| Formula | Space group | System | Theory | Remark | Result |
|---|---|---|---|---|---|
| 2H-AlN | - | complex of substitutional Ca on the Al site and substitutional Si on the Al site, charge 0, atom: Ca with 5 N at 2.18 to 2.95 Å, part of the defect | HSE06 ΔSCF on r2SCAN geometries | such values missed their lab check, which had only other elements | Ca 2p core-level binding energy shift relative to substitutional Ca on the Al site in charge state -1 0.60 eV |
| CuAl2 | I4/mcm | Mn-Mn pair (Mn on Cu's site), θ phase structure, 96-site supercell | PBEsol on rescaled r2SCAN geometries | not checked against measurements; the functionals find different magnetic states; only an order of magnitude, with no vibrational entropy | log₁₀ Keq for the pairing reaction X + Y ⇌ XY at 100 °C (dilute limit, concentrations normalized per host atom) 5.5; log₁₀ Keq for the pairing reaction X + Y ⇌ XY at 400 °C (dilute limit, concentrations normalized per host atom) 3.3 |
| gas-phase dissociative ionization e⁻ + HfCl3(SMe) → HfCl3 + SMe⁺ (rearranged) + 2 e⁻ | - | - | ωB97M-V//ωB97X-D3(BJ) | not checked against measurements | Eth (thermochemical, 0 K) 11.72 eV |
| a Si vacancy with N in place of C beside it near the interface of SiO2 on the polar faces of 4H-SiC | - | 3.2 Å into the 4H-SiC from interface 1, the Si face, (0001), of 4H-SiC against SiO2 | TASK | one site in one model; a broken-symmetry spin state; the same calculation in HSE06 missed its lab check | (0/-1) charge transition level above the VBM of 4H-SiC 0.97 eV |
| gaseous Co(OMe)2 | - | name: dimethoxocobalt | G0W0@ωB97X-D3(BJ)//ωB97X-D3(BJ) | not checked against measurements | vertical ionization energy from occupied level 19 (counted from the HOMO, degenerate levels as one) 21.9 eV; vertical ionization energy from occupied level 20 (counted from the HOMO, degenerate levels as one) 30.0 eV; vertical ionization energy from occupied level 21 (counted from the HOMO, degenerate levels as one) 30.4 eV |
| intermediate in the oxidative addition reaction IrCl3 + SiH2Cl2 → IrH(SiHCl2)Cl3 in the gas phase | - | triplet electronic state, with both the bonds the reaction breaks and those it forms | ωB97X-D3(BJ) | - | Si-H bond length (bond that breaks during the reaction) 1.67 Å; bond order (Mayer) of the Si–H bond broken on going from reactants to products 0.52; distance between the Ir and Si atoms that become bonded in the reaction 2.31 Å; Ir-Si MBO (bond formed on reaction) 0.67; distance between the Ir and H atoms that become bonded in the reaction 1.73 Å; Ir-H MBO (bond formed on reaction) 0.41 |
| one Br guest atom on free-standing monolayer h-BN containing a four-atom pore (one N site and its three neighbours) whose 6 rim atoms each bear one H | - | at its landing site | RPBE-D3(0) on r2SCAN+rVV10 geometries | - | total magnetic moment μ_tot (spin contribution) 1 μ_B |
| amorphous Ga-Zn oxide (Ga:Zn = 1:5) | - | Zn atom (bonded to 4 O; 2.80 Å from the defect) at interstitial H (charge +1; as a hydroxyl; nearest metals Zn at 2.5 Å, Zn at 2.5 Å, Zn at 2.6 Å, Zn at 2.8 Å and Zn at 2.9 Å) | LAK on r2SCAN geometries | such values missed their lab check; a learned potential made the glass; includes a lasting rearrangement of the glass | ⁶⁷Zn quadrupolar coupling constant C_Q -12.0 MHz |
| TiN(001)–amorphous SiO2–TiN(001) junction with O added at an areal density of 1.7 nm⁻² | - | N atom (bonded to 6 Ti at 2.05 to 2.20 Å; bonded to the added Ti; in the electrode's outer plane) at Ti on Si's site (2.1 Å into the amorphous SiO2 from the electrode's outer plane) in a stack | LAK ΔSCF on r2SCAN geometries | atoms' shifts narrowly missed their lab check; one small model of the interface | XPS binding-energy shift of N 1s from the same atom's defect-free value -0.01 eV |
| monoclinic ZrO2 | - | substitutional Cr on the Zr site, charge +1, spin 1/2, about C1 symmetry, nucleus: O with 1 Cr at 1.84 Å and 2 Zr at 2.11 to 2.13 Å, 1.84 Å from the atom with the most spin | PBEsol on HSE06 geometries | - | a_iso(¹⁷O) 2.57 MHz; A_dip(¹⁷O) (A∥ = A_iso + 2A_dip) -5.20 MHz; ¹⁷O NQCC -3.23 MHz; N↑ − N↓ in the atom's Voronoi cell -0.001 electrons |
| trigonal vanadium nitride V2N | P-31m | vacancy-mediated Os diffusion, substitutional on the V site, paired with a V vacancy, chemical potentials limited by the elemental phases or spontaneous vacancy formation, competing compounds neglected | RPBE on r2SCAN geometries | the same calculation in r2SCAN missed its lab check; diffusion in real samples may be far faster | V-rich activation energy for diffusion via equilibrium vacancies 4.81 eV; N-rich activation energy for diffusion via equilibrium vacancies 3.53 eV |
| bare Si(100) p(2x2) slab with tilted dimers | - | one impact of a neutral 25 eV Ar atom, incident at 75° from the normal, on a line that passes 0.90 Å from Si at the top and 1.96 Å from Si 0.7 Å below the top, slab at 0 K | r2SCAN molecular dynamics | not checked against measurements; one trajectory, not a mean | KE of reflected Ar 19.92 eV; ratio of outgoing to incoming kinetic energy for scattered argon 79.7 %; θ_out of reflected Ar w.r.t. the surface normal 72 deg; scattering angle of reflected Ar relative to the incident direction 33 deg |
| SiH3CH3* ⟶ CH3* + SiH3* on Co/Si-terminated CoSi(100) with an iPr-amd areal density of 1.3 per nm² | - | 1.56 nm² cell, iPr-amd: N,N'-diisopropylacetamidinate | harmonic transition-state theory on rev-vdW-DF2 | this method missed its lab check on clean surfaces' barriers; it may split as it lands; the barrier may be too high, as the path starts above the reactants' lowest state | log10(k1/s⁻¹), forward step, T = 200 °C 1.9; log10(k1/s⁻¹), forward step, T = 300 °C 3.7; log10(k1/s⁻¹), forward step, T = 400 °C 4.9 |
| short-circuited RhAl/PbZr0.5Ti0.5O3/RhAl (001) heterostructure with Rh-terminated RhAl and with PbZr0.5Ti0.5O3 in the tetragonal P4mm phase | - | 16 cation planes thick, ending in (Zr,Ti)O2 below and PbO above, ordered alloy, CsCl-type RhAl strained to fit the film, abrupt single-domain model, polarized away from the top interface, at the interface that the polarization points toward | r2SCAN+rVV10 | not checked against measurements; the electrode is strained by up to 5.2% | O(film)–Rh(electrode) contacts per unit interface area 12.6 per nm²; smallest interatomic separation between film-side O and electrode-side Rh 2.20 Å; average length of interfacial contacts between O atoms of the film and Rh atoms of the electrode 2.20 Å; Ti(film)–Rh(electrode) contacts per unit interface area 12.6 per nm²; smallest interatomic separation between film-side Ti and electrode-side Rh 2.72 Å; average length of interfacial contacts between Ti atoms of the film and Rh atoms of the electrode 2.74 Å |
| β-Ga2O3(010) slab with a fluorinated surface holding 11.6 F per nm² | - | ligand transfer F* + BCl3 → Cl* + BFCl2, which hands Cl to a top Ga atom (originally bonded to 3 F and 2 O), 1.37 nm^2 surface supercell | HSE06-D3(BJ)//r2SCAN+rVV10 | not checked against measurements; the surface is metastable, as it has a lower form | ΔE of the deepest bound state found vs. the separated reactants -1.87 eV |
| the reaction Ru(Me-amd)2(CO)2(g) + 1/3 O3(g) → Ru(s) + 2 CH3NC(CH3)NCH2(g) + 2 CO(g) + H2O(g) | - | Me-amd: N,N'-dimethylacetamidinate | rev-vdW-DF2 | this method missed its lab check, putting depositions too far uphill | ZPE-uncorrected reaction energy (electronic energies only) 1.77 eV; reaction free energy at 200 °C with each gas at 1 bar -1.17 eV; reaction free energy at 300 °C with each gas at 1 bar -1.73 eV; reaction free energy at 400 °C with each gas at 1 bar -2.28 eV |
| pristine rhodium (111) substrate | - | C atom (bonded to 3 H and N; one of 8 alike) of intact adsorbed Zr(NMe2)4, surface concentration Γ = 1.01 nm⁻² | PBEsol ΔSCF on r2SCAN+rVV10 geometries | not checked against measurements | core-level C 1s binding-energy shift (relative to C bonded to 3 H and N in gaseous Zr(NMe2)4, a mean over 8 such atoms, after adding the adsorbate-free surface's work function) -0.33 eV |
| gas-phase dissociative ionization e⁻ + CoCp(CO)(NCMe) → CoCp(NCMe) + CO⁺ + 2 e⁻ | - | NCMe: acetonitrile | PBE0-D3(BJ)//ωB97X-D3(BJ) | not checked against measurements; the double hybrid and the other functionals disagree; a ground state's spin is unsure | Eth (thermochemical, 0 K) 14.95 eV |
| hexagonal tantalum nitride TaN | P-62m | migration of the Sn interstitial | r2SCAN meta-GGA | - | tin Bader net charge in the minimum-energy state -0.63 e; Sn magnetic moment in the lowest-energy configuration 0 μ_B; ΔV_rel (ground state) 27.3 Å³; closest Sn-Ta contact in the lowest-energy structure 2.42 Å; closest Sn-N contact in the lowest-energy structure 2.82 Å |
| CuI(110) | - | reaction Cu* + PMe3(g) → Cu(PMe3)* at a top Cu atom (originally bonded to 3 I), 1.52 nm² cell | RPBE//r2SCAN+rVV10 | not checked against measurements; includes a rearrangement of the surface | ligand uptake energy (negative = exothermic) -0.49 eV |
| gaseous P(OMe) | - | name: methoxophosphorus | G0W0@ωB97X-D3(BJ)//ωB97X-D3(BJ) | not checked against measurements | vertical ionization energy from occupied level 13 (counted from the HOMO, degenerate levels as one) 32.2 eV |
| amorphous In-Ga-Zn-O (In:Ga:Zn = 1:3:6) | - | Zn atom (bonded to 4 O; 2.77 Å from the defect) at an O vacancy holding two H (charge 0; as two H on metals; the missing O was bonded to 4 Zn; nearest metals Zn at 1.8 Å, Zn at 2.1 Å, Zn at 2.4 Å, Zn at 2.8 Å and Ga at 3.4 Å) | HSE06 on r2SCAN geometries | such values missed their lab check; a learned potential made the glass | ⁶⁷Zn quadrupolar coupling constant C_Q 39.1 MHz |
| amorphous In-Ga-Zn-O (In:Ga:Zn = 1:3:2) | - | O atom (bonded to 2 Ga and 1 Zn; to 2 Ga and 2 Zn without the defect; 2.90 Å from the defect) at an O vacancy (charge +2; the missing O was bonded to 2 Ga and 1 Zn; nearest metals Ga at 1.9 Å, Zn at 2.6 Å, Ga at 2.6 Å, Ga at 3.3 Å and Zn at 3.4 Å) | r2SCAN meta-GGA | such values missed their lab check; a learned potential made the glass | C_Q(¹⁷O) 5.11 MHz; EFG tensor asymmetry 0.37 |
| Re | P63/mmc | free-standing 0.48 nm thick (10-10) film, 4 atomic layers, both faces Re-terminated and cut 0.80 Å above the next layer, 300 K, current along [1-210] | r2SCAN meta-GGA | not checked against measurements | ballistic conductance divided by width (Gb/W) 9.06 G₀/nm; specific ballistic conductance Gb/A 1.47 ×10¹⁵ S/m²; conductance per unit cross section relative to bulk in the ballistic limit 1.32; electrical conductivity normalized to the bulk value for the same constant relaxation time 1.28 |